Compound; Symmetry; System; Theory; Remark; Energy of formation [eV]
rhombohedral EuRbO2; R-3m; neutral missing Rb atom (v_Rb), 28-atom supercell, referenced to the pure elements; PET-OMat-S (machine-learned potential); -; 1.75
trigonal PbTa2K3O9; P-3m1; neutral missing K atom (v_K) (site 2 of 2), 30-atom supercell, referenced to the pure elements; DFT-LDA; doubtful: it includes the strain energy of another functional's geometry; 5.52
rhombohedral NiCoFe6; R-3m; neutral Co-on-Fe antisite (Co_Fe) (next to 8 Fe), 32-atom supercell, referenced to the pure elements; GGA-PBEsol; -; -0.12
triclinic SbBrCl3; P1; neutral Cl-on-Br antisite (Cl_Br) (site 1 of 2), 30-atom supercell, referenced to the pure elements; rMS-RPBEl; doubtful: it includes the strain energy of another functional's geometry; -0.37
trigonal InPdGd; P31m; neutral missing In atom (v_In), 27-atom supercell, referenced to the pure elements; r²SCAN; -; 2.21
orthorhombic TiMg2SiN4; Pmn21; neutral interstitial Cu atom (Cu_i), 32-atom supercell, referenced to the pure elements; r²SCAN; -; 4.85
tetragonal RhIr2Cr; I-4m2; neutral missing Rh atom (v_Rh), 32-atom supercell, referenced to the pure elements; MACE-MPA-0 (machine-learned potential); -; 2.37
orthorhombic Mo3WTa4; Pmmm; neutral missing Mo atom (v_Mo) (site 2 of 2), 32-atom supercell, referenced to the pure elements; HSE; doubtful: it includes the strain energy of another functional's geometry; 3.73